Computed values

Calculations on an antiparallel bilayer of WSi2N4 on MoSi2N4 in AbBcBbA AcCbCcA stacking (sites lettered from the bottom, anions in capitals, strained to a common lattice) with rev-vdW-DF2 (remark: not checked against measurements; sensitive to the choice of valence shells) yield an energy relative to AbBcBbA BaAcAaB stacking of 73.72 meV per unit cell and a van der Waals gap (distance between facing atomic planes) of 3.461 Å.

With optB86b-vdW, we obtain for an antiparallel bilayer of MoSi2N4 midway between AbBcBbA BaAcAaB and AbBcBbA CbBaBbC stacking (stacking order: bottom → top, anions: uppercase) (remark: not checked against measurements; sensitive to the choice of valence shells) an energy relative to AbBcBbA BaAcAaB stacking of 31.42 meV per unit cell and a van der Waals gap (distance between facing atomic planes) of 3.076 Å.